First-principles data

formula; symmetry; case; measured; theory; result
iron; I4̄3m, No. 217; -; "Fe (Im-3m): cohesive energy 416.3 kJ/mol (298 K); Fe (bcc, Im-3m): density 7.874 g/cm³ (293 K)"; r2SCAN; "ρ 7.66 g/cm^3; energy above the convex hull of competing phases 97 meV atom⁻¹; cohesive energy of the solid 4.57 eV/atom; total density of states (TDOS) at EF 0.33 per eV per atom"
potassium trisulfide; Cmc2₁, No. 36; -; -; r2SCAN; bulk modulus B 19 GPa
hydrogen chloride; Cmc2₁, No. 36; -; -; the RPA on formation and cohesion (on r²SCAN's orbitals); "E_coh (RPA) 2.30 eV/atom; compound formation energy from RPA total energies -0.56 eV/atom"
Cu₃SiO₄; Cmme, No. 67; -; -; r²SCAN+U; bulk modulus B 105 GPa
MnNi7; P4/mmm; -; -; r2SCAN; total magnetic moment per atom 1.1 μB/atom
NaBC; P63/mmc; -; -; r2SCAN; formation enthalpy -0.1 eV/atom
Mg₂BN₂Br; C2/c, No. 15; -; Mg2BN2Br (monoclinic): density 3.004 g/cm³ (powder, X-ray density); r2SCAN; "ρ 3.00 g/cm^3; energy above the convex hull of competing phases 6 meV atom⁻¹; cohesive energy of the solid 4.69 eV/atom"
Mn₄ZrP₂; P4₂/mnm, No. 136; -; -; r2SCAN; total magnetic moment per atom 0.0 μB/atom
Ba₂O₅S; C2/m, No. 12; -; -; the RPA on formation and cohesion (on r²SCAN's orbitals); "E_coh (RPA) 4.81 eV/atom; compound formation energy from RPA total energies -2.48 eV/atom"
GaNiLa; Pnma, No. 62; (010) face, no spin; -; r2SCAN; E_surf 1.0 J m-2
MgCu₂SiSeS₃; Cm, No. 8; -; -; r²SCAN+rVV10; total magnetic moment per atom 0.0 μB/atom
MnFeSi2; P21; (021) surface; -; r2SCAN; E_surf 1.9 J m-2